DFT results

Formula  Case  Method  Remark  Binding energy to the surface (negative if bound) [eV]
SF6 adsorbed on the α-quartz SiO2 (0001) surface (9.7 geminal silanols nm⁻²)  intact molecule, surface coverage 0.70 nm^-2  rev-vdW-DF2//r2SCAN+rVV10  the same calculation in r2SCAN+rVV10 missed its lab check  -0.19
AlEt3 adsorbed on Si(111), with one H on each top Si atom  intact molecule, surface coverage 0.87 nm^-2  ωB97M-V//r2SCAN+rVV10  not checked against measurements; counts from the monomer, though the vapour can be largely dimers  -0.67
HBr on hydroxylated monoclinic HfO2(-111) with 2.3 terminal and 2.3 bridging OH per nm²  intact molecule, surface coverage 0.76 nm^-2  RPA+rSE@PBEsol//r2SCAN+rVV10  not checked against measurements; at best metastable, as a reacted form is lower in r2SCAN+rVV10  -0.57
HCl on amorphous Al2O3 with 7.2 OH/nm²  intact molecule, surface coverage 0.90 nm^-2  ωB97M-V//r2SCAN+rVV10  not checked against measurements; one small patch, and a learned potential made the glass; the surface is metastable, as it has a lower form; at best metastable, as a reacted form is lower in r2SCAN+rVV10  -0.47